DFT results

With r²SCAN on r²SCAN+rVV10 geometries, we obtain for a surface Ru atom (bonded to H and 9 Ru, and to C of the adsorbate; level with the adsorbate-free surface's top heavy atom) beside reacted 3-hexyne (turned into C6H11 (with H from the slab, on H and Ru)) on Ru(0001)-(1×1)-H with H in all fcc hollows (θ = 0.99 nm⁻²) (remark: other products may be lower) an initial-state Bader charge of Ru (no core hole) of 0.18 e and a QTAIM charge of Ru in the presence of the core hole, including the hole's charge of -0.15 e.